Formula, Space group, System, Method, Remark, Result
MgAu6Ge, P4/mmm, "Sn substituting for Ge, 1 in 4", r²SCAN, "doubtful: the k-mesh, or the interpolation on it, may be too coarse", lattice constant a 4.086 Å; lattice constant c 8.505 Å
hP12-WB₂, P6₃/mmc, "Au atom occupying a W lattice site, 6.25% Au", r²SCAN, -, lattice constant a 3.017 Å; lattice constant c 14.06 Å; mean distance from the doped site to its 10 nearest neighbours 2.488 Å; change in volume per atom 1.149 %